When ScPtSb in F$\bar{4}$3m (same cell size and shape as YPtSb) is calculated with PBE0, the calculated minimum direct band gap is 1.300 eV.

When ordered In$_{0.5}$Ga$_{0.25}$Al$_{0.25}$Sb in Pmm2 is calculated with PET-MAD-S 1.6 (machine-learned potential), the G$_{VRH}$ is 23.27 GPa, the VRH Young's modulus is 59.56 GPa, the Poisson's ratio (Voigt–Reuss–Hill average) is 0.280, the Vickers hardness (empirical model) is 3.514 GPa, the polycrystalline longitudinal elastic wave velocity v$_l$ is 3.799 km/s and the v$_t$ (polycrystal) is 2.101 km/s.